First-principles data

| compound | symmetry | system | functional | mean Fermi velocity [×10⁵ m/s] |
|---|---|---|---|---|
| Ga3 Pd7 | C2/m, monoclinic | r2SCAN structure, axes b < c < a | DFT (r2SCAN) | 5.84 |
| Au3 Li1 Sn4 | P6<sub>3</sub>mc, hexagonal | r2SCAN structure | LAK | 8.99 |
| anti-ThCr2Si2-type La<sub>2</sub>BiO<sub>2</sub> | - | r2SCAN structure | LAK | 10.4 |
| Cu4 Si2 Zr3 | P-62m, hexagonal | r2SCAN structure | LAK | 2.91 |